Computed values

Within rev-vdW-DF2, the reaction Ni(iPr-amd)2* → Ni(CH3CH(CH3)NC(CH2)NCH(CH3)CH3)(iPr-amd)* + H* on Ni/Si-terminated NiSi(111) precovered with 1.3 N(CH3)2 per nm² (1.54 nm² cell, iPr-amd: N,N'-diisopropylacetamidinate) is found to have a r(C···H) of the scissile bond in the transition structure of 1.76 angstrom, a ν_imag of the transition state (magnitude, slab frozen) of 803 cm⁻¹, a Bader charge on the adsorbate in the transition state (net) of -2.10 e and a change in forward activation energy on including zero-point energy of -0.17 eV.